Calculated properties

compound	symmetry	method	density of states within about 0.4 eV of the Fermi level [states/eV per atom]
BiC$_{2}$Ta	P3m1, #156	rev-vdW-DF2	0.334